| compound | symmetry | system | theory | calculated band gap [eV] |
|---|---|---|---|---|
| Ag5Pd | P-62m, hexagonal | with the lattice vectors of Ag5In | HSEsol | 0.00 |
| Hf3ZrGe4Sb4 | I4mm, tetragonal | - | HISS | 0.00 |
| SrCu2Ga | R-3m, rhombohedral | - | hybrid DFT (HSE06) | 0.00 |
| ZnReO3 | R-3, rhombohedral | with the lattice vectors of ZnMnO3 | hybrid DFT (HSE06) | 0.47 |
| IBr | P21/c | at 3 GPa | rVV10 | 1.01 |
| C11b Ti2Pd | - | -3% biaxial strain parallel to (100) | hybrid DFT (HSE06) | 0.00 |
| CdInAlTe4 | I-4 | - | HISS+SOC | 2.01 |
| NbCo2Cu | Fm-3m | +1.5% biaxial strain in the (001) plane, other dimensions held | hybrid DFT (HSE06) | 0.00 |
| Li2CrOCl5 | Cm | - | PBEsol+U | 1.36 |
| Cu3Au-type Pd3Sn | - | +3.6% biaxial strain parallel to (001) | hybrid DFT (HSE06) | 0.00 |
| Ca4N2HI | R-3m, rhombohedral | - | PBE0+SOC | 3.39 |
| Ge2SSeTe2 | C2 | on the lattice of Sn2SSeTe2 | DFT (r2SCAN) | 0.73 |